1. Cu<sub>2</sub>S in I4<sub>1</sub>/amd, ε<sub>biax</sub> = +2.25% in the (001) plane, all other strains zero: DFT-PBEsol mean NN distance 2.256 Å, shortest S–X distance (X in the first shell) 2.256 Å, first-shell S bond distance (max.) 2.256 Å
2. CuIn2Al3O8 in Cm, +1.6% biaxial strain in the (001) plane, other dimensions held: DFT-PBE mean NN distance 1.921 Å, shortest In–X distance (X in the first shell) 2.152 Å, first-shell In bond distance (max.) 2.357 Å
3. WReSe<sub>3</sub>Te, ultrathin sheet: DFT-PBE mean NN distance 2.560 Å, out-of-plane distance between the outermost atoms 3.817 Å, unit-cell edge length a 3.313 Å, b 5.824 Å, mean bond length between the Re site and its 6 nearest neighbours 2.572 Å
4. HfNi<sub>2</sub>Si<sub>2</sub> in I4/mmm, ε<sub>biax</sub> = +1.6% in the (001) plane, all other strains zero: DFT-PBE mean NN distance 2.414 Å, shortest Si–X distance (X in the first shell) 2.284 Å, first-shell Si bond distance (max.) 2.328 Å
5. ordered Na<sub>0.8</sub>Li<sub>0.2</sub>Br in I4/mmm, uniaxially strained by +1% along [001], zero transverse strain: DFT-PBE mean NN distance 2.912 Å, shortest Li–X distance (X in the first shell) 2.827 Å, first-shell Li bond distance (max.) 2.983 Å
6. NbCd in Pmma, ε<sub>biax</sub> = +1% in the (001) plane, all other strains zero: DFT-r2SCAN mean NN distance 2.836 Å, shortest Cd–X distance (X in the first shell) 2.882 Å, first-shell Cd bond distance (max.) 3.169 Å
7. MoFeGa<sub>2</sub>Ge<sub>2</sub> in P-4m2, uniaxially strained by +1.6% along [100], zero transverse strain: DFT (LDA) mean NN distance 2.500 Å, shortest Fe–X distance (X in the first shell) 2.540 Å, first-shell Fe bond distance (max.) 2.832 Å
8. MgTa<sub>2</sub>O<sub>6</sub> in P4<sub>2</sub>/mnm, uniaxially strained by +1.6% along [001], zero transverse strain: DFT-PBEsol mean NN distance 2.000 Å, shortest Mg–X distance (X in the first shell) 2.080 Å, first-shell Mg bond distance (max.) 2.136 Å
9. InGaZnO<sub>4</sub> in R3m, uniaxially strained by -3% along [11-20], zero transverse strain: DFT-PBEsol mean NN distance 1.965 Å, shortest Ga–X distance (X in the first shell) 1.885 Å, first-shell Ga bond distance (max.) 1.968 Å
10. TaSiC<sub>2</sub> in P3m1, uniaxially strained by -4.5% along [11-20], zero transverse strain: DFT (LDA) mean NN distance 1.919 Å, shortest Ta–X distance (X in the first shell) 2.007 Å, first-shell Ta bond distance (max.) 2.122 Å
11. ordered Zr<sub>0.5</sub>Hf<sub>0.5</sub>O<sub>2</sub> in P-4m2, ε<sub>biax</sub> = +2% in the (001) plane, all other strains zero: DFT-PBE mean NN distance 2.089 Å, shortest Hf–X distance (X in the first shell) 2.084 Å, first-shell Hf bond distance (max.) 2.084 Å
12. KLaTi<sub>2</sub>O<sub>6</sub> in Amm2, uniaxially strained by +2% along [100], zero transverse strain: DFT-PBEsol mean NN distance 2.092 Å, shortest K–X distance (X in the first shell) 2.736 Å, first-shell K bond distance (max.) 2.921 Å
13. Sc<sub>5</sub>GaN<sub>6</sub> in P2/m, fixed Sc<sub>5</sub>InN<sub>6</sub> cell: DFT-PBEsol mean NN distance 2.230 Å, mean bond length between the Ga site and its 6 nearest neighbours 2.233 Å
14. CuBiO<sub>2</sub> in Immm, ε<sub>biax</sub> = -2.25% in the (010) plane, all other strains zero: DFT-r2SCAN mean NN distance 1.900 Å, shortest O–X distance (X in the first shell) 1.804 Å, first-shell O bond distance (max.) 1.804 Å
15. Sn2Si3 in Cm, +2% biaxial strain in the (001) plane, other dimensions held: DFT-PBEsol mean NN distance 2.494 Å, shortest Sn–X distance (X in the first shell) 2.600 Å, first-shell Sn bond distance (max.) 2.849 Å
16. ScInSb<sub>2</sub>Te<sub>6</sub>, ultrathin sheet: DFT-PBEsol mean NN distance 2.900 Å, out-of-plane distance between the outermost atoms 7.246 Å, unit-cell edge length a 4.184 Å, b 7.334 Å, mean bond length between the Sc site and its 6 nearest neighbours 2.926 Å